Calculated properties

We ran r²SCAN+SOC on Mg₄La₂IrCu (space group Amm2) and found that its mean density of states in a window of roughly ±0.4 eV centred on EF is 0.563 states/eV per atom.
When Pt6Al5In3Si (space group R3) is calculated with MS-B86bl, the ΔHf is -0.76 eV per atom.
When substitutional Sn on the In site in Ag₂InSe₂S (space group Cc) (1 in 6) is calculated with hybrid DFT (HSE06), the mean density of states in a window of roughly ±0.4 eV centred on EF is 0.420 states/eV per atom.
We ran HSEsol on LiBC (lithium borocarbide) (space group P6̄m2) and found that its volume is 7.5 Å^3/atom.
When RhAg₈ (space group I4/mmm) is calculated with DFT (PBEsol), the Debye temperature (elastic) is 245.7 K.
We ran DFT (PBEsol) on CdAtCl (space group C2) and found that its D_calc is 5.115 g/cm³, its avg. NN distance rNN is 2.617 Å, its At–neighbour distance averaged over the 2 closest atoms is 2.843 Å and its Cl–neighbour distance averaged over the 2 closest atoms is 2.505 Å.
We ran SevenNet-l3i5 (machine-learned potential) on Ag substituting for Li (next to 6 Cl) in Li4Cl3Br (space group Pm-3m) (1 in 16) and found that its substitution energy is 2.86 eV.
We ran optPBE-vdW on Ti₂Se₃ (space group R3̄c) and found that its computed bandgap energy is 0.00 eV.
When a nanosheet of BiSF (space group Pnma) (2 layers) is calculated with HISS+SOC, the average electron effective mass is 0.60 m0.
We ran hybrid DFT (HSE06) on the MnCo (100) surface (space group Pmma) (11.6 Å film) (remark: doubtful: it includes the strain energy of another functional's geometry) and found that its surface energy per unit area is 3.33 J m-2.
We ran hybrid DFT (HSE06) on the (010) facet of LiO (lithium peroxide) (space group Pnma) (9.8 Å film) and found that its ionisation energy is 6.21 eV.
As measured, undoped SiO2 (quartz, P3121) has a band gap of 9.0 eV (approximate). We ran DD-RSH-CAM on V substituting for Si (site 2 of 2) in SiO2 (space group C2/c) (1 in 18) and found that its computed maximum gap around the Fermi energy is 8.055 eV, its computed HOMO-LUMO energy gap ΔEHL is 8.055 eV, its M_tot per cell is 1 μB and its largest on-site spin moment is 0.825 μB.
When a neutral Zn antisite on the Sc site (13-fold site) in YSc₂Zn (space group P4mm) (32-atom cell, from the pure elements) is calculated with PET-OMat-S (machine-learned potential), the formation enthalpy is -0.14 eV.
When the (10-10) surface of ZrTiMn4 (space group P-3m1) (12.4 Å film) is calculated with DFT (r2SCAN), the work function Φ is 3.60 eV.
We ran rVV10 on substitutional Fe on the vanadium site (6-fold site) in Mo₂V₂STe₇ (space group P3m1) (1 in 6) (remark: doubtful) and found that its a-axis length is 3.562 Å, its c is 27.60 Å, its mean dopant-site bond length (CN = 6) is 2.649 Å and its ΔV_atom/V_atom is -0.861 %.
When substitutional S on the Br site in Tl₅Te₂Br (space group I4/mcm) (1 in 4) is calculated with PET-OMat-S (machine-learned potential), the substitution energy is 1.46 eV.
When Pd substituting for Au (13-fold site) in Ni3Au4 (space group I4/mmm) (1 in 20) is calculated with DFT (r2SCAN), the a-axis length is 2.838 Å, the c is 25.23 Å, the mean dopant-site bond length (CN = 13) is 2.815 Å and the ΔV_atom/V_atom is -0.241 %.
When the CaRhSiN (100) surface (space group P4/nmm) (7.7 Å film) is calculated with DFT (r2SCAN), the work function Φ is 3.58 eV.
We ran DFT (PBEsol) on a neutral Li interstitial in In₆As₅Sb (space group P1̄) (24-atom cell) and found that its maximum displacement of a host atom from its unrelaxed position is 0.180 Å.
When the BaIrNiCu (112̄0) surface (space group R3m) (4.2 Å film) is calculated with DFT (PBEsol), the net magnetic moment μ is 0.15 μB/atom.
We ran DFT (r2SCAN) on a neutral In vacancy (site 1 of 3) in In3GaAl3P7 (space group Cm) (42-atom cell) (remark: doubtful) and found that its computed maximum gap around the Fermi energy is 0.883 eV.
We ran DFT (r2SCAN) on a neutral vacancy on the In sublattice in TlSe-type In₀.₅Ga₀.₅Se (32-atom cell) (remark: doubtful: a reported test of magnetic order or of stability may not show what is said of it) and found that its mean density of states in a window of roughly ±0.4 eV centred on EF is 0.230 states/eV per atom.
We ran DFT (PBEsol) on In substituting for Ga (8-fold site) in Y2Pt4ZnGa3 (space group C222) (1 in 9) and found that its a-axis length is 5.685 Å, its unit cell dimension b is 5.688 Å, its c is 11.23 Å, its mean dopant-site bond length (CN = 8) is 2.781 Å and its ΔV_atom/V_atom is 1.077 %.
We ran TM on substitutional Sn on the Hf site (15-fold site) in Hf₃Se (space group Cmcm) (1 in 18) (remark: doubtful: it includes the strain energy of another functional's geometry) and found that its substitution energy is 0.53 eV.
We ran hybrid DFT (HSE06) on Ti2Nb5Mo (space group I4/mmm) and found that its ΔHf is 0.03 eV per atom.
When Mg5YPt (space group Cmcm) is calculated with DFT (r2SCAN), the mean density of states in a window of roughly ±0.4 eV centred on EF is 0.449 states/eV per atom.
When the SbGaS₂Te (010) surface (space group Cc) (18.6 Å film) is calculated with DFT-LDA (remark: doubtful: it includes the strain energy of another functional's geometry), the surface energy per unit area is 0.26 J m-2.
When PbGeSi2C2Sn2 (space group C2) is calculated with DFT (r2SCAN), the a-axis length is 7.742 Å, the unit cell dimension b is 10.57 Å, the c is 5.303 Å, the D_calc is 6.379 g/cm³, the avg. NN distance rNN is 2.169 Å and the Ge–neighbour distance averaged over the 4 closest atoms is 2.564 Å.
When substitutional Zn on the Ag site in a sheet of Ag₂HfCl₆ (1 in 8) is calculated with BEEF-vdW, the ionisation energy is 4.62 eV.
When the V₅Al₃ (100) surface (space group I4/mmm) (9.1 Å film) is calculated with HISS (remark: doubtful: it includes the strain energy of another functional's geometry), the surface energy per unit area is 2.27 J m-2.
We ran HISS on the neutral N self-interstitial in CrTi₂NbN₄ (space group R3m) (32-atom cell) (remark: doubtful) and found that its M_tot per cell is 9.48 μB.
When a neutral Nb-on-Hg antisite in Hg2NbF6 (space group P-31m) (27-atom cell) is calculated with DFT (r2SCAN), the mean density of states in a window of roughly ±0.4 eV centred on EF is 0.221 states/eV per atom.